- excess Rh atom in non-crystalline AlN, q = +2, EF = Eg/2 above the VBM, average of the lowest-energy sites of all cells: r2SCAN+rVV10 on r2SCAN geometries (remark: not checked against measurements; a learned potential made the glass; charge or spin leaves the guest in some cells) incorporation energy with respect to bulk Rh 3.38 eV, insertion energy relative to an isolated Rh atom -2.41 eV
- NiAl (space group Pm-3m), Y atom occupying an Al lattice site, Δμi ≤ 0 and vacancy E_f ≥ 0 as the only bounds on the rich limits, no limits from other compounds: r²SCAN (remark: not checked against measurements) Y impurity formation energy in the Ni-rich limit, referenced to bulk Y 0.92 eV, Y impurity formation energy in the Al-rich limit, referenced to bulk Y 1.98 eV
- TiSi2 (space group Cmcm), Pt interstitial: r²SCAN (remark: not checked against measurements) heat of solution of Pt from bulk platinum 1.15 eV
- TiAl3 (space group I4/mmm), Re on Ti's site: r²SCAN (remark: not checked against measurements) solution energy of Re relative to bulk Re and bulk Ti 0.46 eV
- NbB2 (space group P6/mmm), W atom occupying a Nb lattice site: r²SCAN (remark: not checked against measurements; the ideal crystal is unstable in this method) solution energy of W relative to bulk W and bulk Nb 2.09 eV
- ZrSi2 (space group Cmcm), Zn atom occupying a Zr lattice site: PBEsol on r2SCAN geometries (remark: not checked against measurements) solution energy of Zn relative to bulk Zn and bulk Zr 4.22 eV
- NiSi (space group Pnma), Br interstitial, preferred site: substitutional Br_Si with a Si_Ni antisite and an off-lattice Ni, nearest neighbours of Br: 6 Ni, 3 Si, μ_Br from Br2(g): PBEsol on rescaled r2SCAN geometries (remark: not checked against measurements; the small cell strains the interstitial, raising its energy) solution energy E_sol excluding zero-point energy 5.14 eV, heat of solution with the ZPE correction calculated in r2SCAN 5.15 eV
- TaSi2 (space group P6222), N interstitial, most favorable position, N surrounded by 2 Si and 1 Ta atoms, supplied by NH3 decomposition with H2 evolution: r2SCAN+rVV10 on rescaled r2SCAN geometries (remark: not checked against measurements) solution energy E_sol excluding zero-point energy 2.67 eV, heat of solution with the ZPE correction calculated in r2SCAN 2.27 eV
- Ta2N (space group P-31m), He interstitial, lowest-energy site, He coordinated by 3 Ta and 3 N, relative to He gas: r²SCAN (remark: not checked against measurements) solution energy E_sol excluding zero-point energy 4.74 eV, ZPE-corrected solution energy 4.84 eV
- excess Rh atom in non-crystalline Na2Si2O5, q = +2, EF = Eg/2 above the VBM, average of the lowest-energy sites of all cells: r2SCAN+rVV10 on r2SCAN geometries (remark: not checked against measurements; a learned potential made the glass) incorporation energy with respect to bulk Rh 2.62 eV, insertion energy relative to an isolated Rh atom -3.17 eV
- Ti2N (space group P42/mnm), V_N–B complex, vacancy creation plus B insertion beside 6 Ti, B2H6 dissociating to supply B and give off H2, removed N at the pure element's chemical potential: r2SCAN+rVV10 on rescaled r2SCAN geometries (remark: not checked against measurements) solution energy E_sol excluding zero-point energy 3.34 eV, heat of solution with the ZPE correction calculated in r2SCAN 3.01 eV
- non-crystalline Y2O3, one triplet O2 molecule, most favorable site in one cell, center to nearest glass atom 1.03 Å before insertion, shortest contact after insertion 2.47 Å for O–Y: r2SCAN on r2SCAN+rVV10 geometries (remark: not checked against measurements; a learned potential made the glass; bonds of the glass change; the search can miss sites where the gas takes an electron or reacts; the gas is partly an ion, which semilocal DFT favours; some of the gas's spin passes to the glass; another electronic state may be lower) energy of solution from the gas phase (negative if energetically favourable) 0.27 eV
- MoN (space group Pnma), interstitial Br, most stable site, Br takes a site of N and pushes that atom out, Br next to 6 Mo and 8 N, host N displaced off the lattice sites, Br taken from HBr with release of H2: r²SCAN (remark: not checked against measurements; the defect's cell may have distorted, which slightly raises its energy; the small cell strains the interstitial, raising its energy) solution energy E_sol excluding zero-point energy 8.48 eV, ZPE-corrected solution energy 8.50 eV
- V2AlC (space group P63/mmc), Sb atom occupying a C lattice site: r²SCAN (remark: not checked against measurements) defect formation energy of dissolved Sb, carbon chemical potential from diamond, Sb from its bulk 8.76 eV
- non-crystalline GeSe2, one Ne atom, most favorable site in one cell, center to nearest glass atom 3.45 Å before insertion, shortest contact after insertion 3.50 Å for Ne–Se: r2SCAN+rVV10 (remark: not checked against measurements; a learned potential made the glass) energy of solution from the gas phase (negative if energetically favourable) -0.12 eV, zero-point vibrational energy (ZPVE) correction to the solution energy 0.01 eV
- excess Co atom in non-crystalline Na2Si2O5, q = +1, EF = Eg/2 above the VBM, average of the lowest-energy sites of all cells: r2SCAN+rVV10 on r2SCAN geometries (remark: not checked against measurements; a learned potential made the glass) incorporation energy with respect to bulk Co 1.37 eV, insertion energy relative to an isolated Co atom -3.52 eV
- Bi dissolved interstitially in amorphous silicon nitride SiN:H with 20% H, q = -1, EF = Eg/2 above the VBM, average of the lowest-energy sites of all cells: r2SCAN+rVV10 on r2SCAN geometries (remark: not checked against measurements; the glass is a bond-switching model; the guest binds to a flaw of the glass in some cells) incorporation energy with respect to bulk Bi 1.88 eV, insertion energy relative to an isolated Bi atom -0.67 eV
- excess Mg atom in non-crystalline ZrB2, starting positions at the largest voids, after relaxation, mean over sites: r²SCAN (remark: not checked against measurements; a learned potential made the glass) incorporation energy with respect to bulk Mg 1.21 eV
- Mo3Al (space group Pm-3n), Na on Al's site: optB86b-vdW on r2SCAN geometries (remark: not checked against measurements) solution energy of Na relative to bulk Na and bulk Al 4.43 eV
- NiSi2 (space group Fm-3m), Na atom occupying a Si lattice site: RPBE on r2SCAN geometries (remark: not checked against measurements) solution energy of Na relative to bulk Na and bulk Si 1.27 eV
- HfN (space group Fm-3m), Sc atom occupying a Hf lattice site, Δμi ≤ 0 and vacancy E_f ≥ 0 as the only bounds on the rich limits, no limits from other compounds: RPBE on r2SCAN geometries (remark: not checked against measurements) Sc impurity formation energy in the Hf-rich limit, referenced to bulk Sc -1.30 eV, Sc impurity formation energy in the N-rich limit, referenced to bulk Sc -2.07 eV
- excess Na atom in non-crystalline Ru72B28, starting positions at the largest voids, after relaxation, mean over sites: r²SCAN (remark: not checked against measurements; a learned potential made the glass) incorporation energy with respect to bulk Na 2.62 eV
- Nb4N3 (space group I4/mmm), Pt atom occupying a N lattice site, lowest-energy inequivalent site: RPBE on r2SCAN geometries (remark: not checked against measurements) E_sol(Pt) vs. bulk Pt and N2 5.79 eV
- WC (space group P-6m2), Zr atom occupying a W lattice site: PBEsol on r2SCAN geometries (remark: not checked against measurements; may not be converged with the cell's size) solution energy of Zr relative to bulk Zr and bulk W 1.08 eV
- TaB2 (space group P6/mmm), Ni on Ta's site: RPBE on r2SCAN geometries (remark: not checked against measurements) solution energy of Ni relative to bulk Ni and bulk Ta 1.04 eV
- excess W atom in non-crystalline TiO2, q = +4, EF = Eg/2 above the VBM, average of the lowest-energy sites of all cells: PBEsol on r2SCAN geometries (remark: not checked against measurements; a learned potential made the glass; charge or spin leaves the guest in some cells) incorporation energy with respect to bulk W -3.69 eV, insertion energy relative to an isolated W atom -12.83 eV
- excess Mo atom in non-crystalline TeO2, q = +2, EF = Eg/2 above the VBM, average of the lowest-energy sites of all cells: DD-PBE0 on r2SCAN geometries (remark: not checked against measurements; a learned potential made the glass) insertion energy relative to an isolated Mo atom -6.38 eV
- OsAl (space group Pm-3m), Ru atom occupying an Al lattice site, Δμi ≤ 0 and vacancy E_f ≥ 0 as the only bounds on the rich limits, no limits from other compounds: RPBE on r2SCAN geometries (remark: not checked against measurements) Ru impurity formation energy in the Os-rich limit, referenced to bulk Ru 1.13 eV, Ru impurity formation energy in the Al-rich limit, referenced to bulk Ru 1.85 eV
- extra Ni atom in porous organosilicate glass (SiCOH) with two methyl groups to three Si, q = +2, EF = Eg/2 above the VBM, average of the lowest-energy sites of all cells: r2SCAN+rVV10 on r2SCAN geometries (remark: not checked against measurements; the glass is a bond-switching model) incorporation energy with respect to bulk Ni 4.73 eV, insertion energy relative to an isolated Ni atom -0.12 eV
- an extra Ge atom in amorphous SiOₓ with x = 1.5, charge +1, Fermi level at mid-gap, mean over cells' lowest sites: r²SCAN (remark: not checked against measurements; the glass is a bond-switching model; charge or spin leaves the guest in some cells) incorporation energy with respect to bulk Ge 3.22 eV, insertion energy relative to an isolated Ge atom -0.65 eV
- Ti5Si3 (space group P63/mcm), In interstitial: RPBE on r2SCAN geometries (remark: not checked against measurements; it pushes an atom of Si off its site) heat of solution of In from bulk indium 1.87 eV
- MoSi2 (space group I4/mmm), Re on Si's site: RPBE on r2SCAN geometries (remark: not checked against measurements; may not be converged with the cell's size) solution energy of Re relative to bulk Re and bulk Si 3.87 eV